a (11-20)-oriented PbSi9 surface (R3m) (film thickness 7.9 Å) was studied in PBE, where its E_vac − EF equals 4.56 eV.

A (0001) surface slab of Si3N4 (t ≈ 7 Å, outermost N atoms replaced with As) was studied in LDA, where its average distance from each atom to its closest neighbor equals 1.779 angstrom, its vertical height h between the lowest and highest atoms equals 8.223 angstrom and its distance from a substituent to the closest unsubstituted atom of the slab equals 2.788 angstrom.

Within HSE06@PBE, the (11-20) surface of InAlN2 (R3m) (9.9 Å film) is found to have an ionisation energy of 5.96 eV.

Ga4Al2PN5 (P1) was studied in SevenNet-l3i5 (machine-learned potential), where its vL (polycrystal) equals 6.982 km s⁻¹, its vt (polycrystal) equals 3.809 km s⁻¹ and its elastic Debye temperature θD equals 544.3 K.

Within PBE+D3(BJ), a (110) surface slab of GaP (t ≈ 10 Å, outermost P atoms replaced with As) is found to have a calculated Eg (direct) of 1.438 eV.

Within MACE-MPA-0 (machine-learned potential), Ag_i[0] in 4H-Ag (36 atoms per supercell, pure elements as reference) is found to have a defect formation enthalpy ΔHf of 3.29 eV.

Within LDA, a (110)-oriented ZnMnS2 surface (P4/mmm) (film thickness 7.3 Å) is found to have a magnetic moment of 1.09 μ_B/atom.

Ga2InNi6Mn3 (P-3m1) was studied in PBE, where its incompressibility equals 148 GPa.

Within PBE, the (110) surface of RuAl2 (I4/mmm) (17.8 Å film) is found to have a surface energy γ of 1.72 J m-2.

Within r²SCAN, NbWB4 (P-6m2) is found to have a DOS near EF (about ±0.4 eV) of 0.236 states/eV per atom.

Experiment gives Ni (Fm-3m) a mean surface energy of 2.28 J/m². Within MACE-MPA-0 (machine-learned potential), a (0001)-oriented hcp Ni surface (P6_3/mmc) (film thickness 16.1 Å) is found to have a surface energy γ of 2.56 J m-2.

a (0001)-oriented Sc2O3 surface (R-3c) (film thickness 7.1 Å) was studied in MACE-MPA-0 (machine-learned potential), where its surface energy γ equals 1.24 J m-2.